When a periodically ordered alloy containing 1 S_Cu per 16 Cu lattice sites in Cu [Fm-3m] (neutral Im-3m Cu<sub>15</sub>S cell) is calculated with DFT (r2SCAN) (remark: good to about 1 Å³), the volume change per S atom relative to the pure host is 4.1 Å^3.

We ran rev-vdW-DF2 on an ordered monolayer of the carboxylic acid C7H6O2 (R-COOH → RCOO* + ½ H2, R = phenyl) on clean Nb(110) (4.34 molecules/nm², 2 per cell) (remark: not checked against measurements; a carboxylate has bent over, and binds through its carbon too) and found that its reaction energy per molecule relative to the uncoated surface and gas-phase molecules (negative = favorable) is -3.42 eV and its ΔE<sub>rxn</sub> per unit area (vs uncoated surface + gas, negative if exothermic) is -14.9 eV/nm².

We ran r2SCAN on HSE06 geometries on the Nb-Ga pair (Nb<sub>Zr</sub>–Ga<sub>Zr</sub>) in monoclinic ZrO<sub>2</sub> [P2<sub>1</sub>/c] (charge +1, spin 1/2, about C1 symmetry, nucleus: O with 1 Ga at 2.15 Å and 2 Zr at 2.27 to 2.31 Å, with the most spin) (remark: a lower, rearranged state exists; in a test radical the isotropic part was over 25% off the all-electron value) and found that its a<sub>iso</sub>(¹⁷O) is -95.7 MHz and its anisotropic part b of the ¹⁷O hyperfine interaction (A∥ = a<sub>iso</sub> + 2b) is -119 MHz.

We ran hybrid DFT (HSE06) on a Tc-for-Ti substitution (Tc<sub>Ti</sub>) in rutile TiO<sub>2</sub> (total magnetic moment 0 μB for q = +3 and 1 μB for q = +2) (remark: depends on the cell's size) and found that its mass-weighted displacement ΔQ between charge states +3 and +2 is 1.45 amu^½ Å and its maximum atomic displacement between charge states +3 and +2 is 0.10 Å.

We ran r2SCAN+rVV10 on one H2 molecule in amorphous Ta3N5 (at one cell's lowest site, centred 2.43 Å from the nearest atom of the undisturbed glass, closest contact H to N 2.11 Å, at rest) (remark: a learned potential made the glass; for the intact gas, which may also react with the glass) and found that its net Bader charge on the molecule is -0.03 e, its intramolecular bond length is 0.759 Å, its maximum host-atom displacement is 0.21 Å and its strain energy of the glass network is 0.08 eV.

When interstitial B paired with interstitial H in Mo [Im-3m] (108-atom host supercell) is calculated with PBEsol on rescaled r2SCAN geometries (remark: not checked against measurements), the binding energy (most stable structure identified, positive for attraction and negative for repulsion) is 0.086 eV.

We ran r2SCAN+rVV10//rev-vdW-DF2 on the surface reaction N<sub>2</sub>H<sub>4</sub>* + CH<sub>3</sub>O* ⟶ CH<sub>3</sub>OH* + NH<sub>2</sub>NH* on the Hf/N-terminated HfN(100) slab (remark: the same calculation in rev-vdW-DF2 missed its lab check; a lower minimum lies just before the saddle) and found that its energy barrier measured from the isolated adsorbed reactants is 0.70 eV.

We ran harmonic transition-state theory on optB88-vdW//rev-vdW-DF2 on the reaction Ru(acac)3* → Ru(CH<sub>3</sub>C(O)CHC(CH<sub>2</sub>)O)(acac)2* + H* on Ru(10-15) predosed with 1.2 acac per nm² (1.69 nm² cell, acac: acetylacetonate) (remark: the same calculation in rev-vdW-DF2 missed its lab check on clean surfaces' barriers; may be too fast, as any rise to the separated fragments isn't counted) and found that its log10 k<sub>f</sub>(200 °C) in s⁻¹ is 10.0, its log10 k<sub>f</sub>(300 °C) in s⁻¹ is 10.5, its log10 k<sub>f</sub>(400 °C) in s⁻¹ is 10.9 and its base-10 logarithm of the reaction probability per incident gas molecule at 300 °C, if not blocked by the layer is 0.0.

We ran HSE06 ΔSCF on r2SCAN+rVV10 geometries on a Cl atom (in Cl3Ti; bonded to Ti, and to Al of the surface; Cl-Ti 2.55 Å, Cl-surface Al 2.26 Å) of the adsorbed product of the step TiCl4 → TiCl3* + Cl* on bare AlN(10-10) (coverage 1.08 per nm²) (remark: its lab check passed, but had no case like this; the product may have lower forms) and found that its Cl 2p3/2 core ionization energy (relative to the vacuum level of the surface with no adsorbate, calibrated using one experimental peak) is 204.09 eV.

When rhodium interstitial in amorphous ZrO<sub>2</sub> (lowest-energy site per supercell, averaged over supercells) is calculated with DFT (r2SCAN) (remark: not checked against measurements; a learned potential made the glass), the trap level E<sub>t</sub> − E<sub>v</sub> (2+/3+) is 1.79 eV, the trap level E<sub>t</sub> − E<sub>v</sub> (+/2+) is 2.02 eV, the trap level E<sub>t</sub> − E<sub>v</sub> (0/+) is 2.84 eV and the trap level E<sub>t</sub> − E<sub>v</sub> (-/0) is 2.86 eV.

When oxygen vacancy (V_O) close to the interface between amorphous HfO<sub>2</sub> and amorphous SiO<sub>2</sub> (model 2) (2.6 Å into the amorphous HfO2 from interface 1, total charge 0, reaction: the O vacancy + H2 → 2 H on its cations) is calculated with RPBE (remark: one path at one site in one model; the products have a lower arrangement; not checked against measurements), the relative energy of the final state (zero: separated neutral site and H<sub>2</sub> gas molecule) is -0.74 eV.

We ran hybrid DFT (HSE06) on a Rh-for-Mg substitution (Rh<sub>Mg</sub>) in MgO [Fm-3m] (charge 0, spin 1/2, about D4h symmetry, nucleus: O with 5 Mg at 2.09 to 2.13 Å and 1 Rh at 2.12 Å, 2.12 Å from the atom with the most spin, mean of 4 alike) and found that its a<sub>iso</sub>(¹⁷O) is -10.2 MHz, its anisotropic part b of the ¹⁷O hyperfine interaction (A∥ = a<sub>iso</sub> + 2b) is -1.82 MHz, its ¹⁷O NQCC is -3.64 MHz, its asymmetry parameter η is 0.01, its Voronoi spin population of the atom is 0.005 electrons and its s contribution to the site's PAW-sphere spin magnetisation is 0.001 electrons.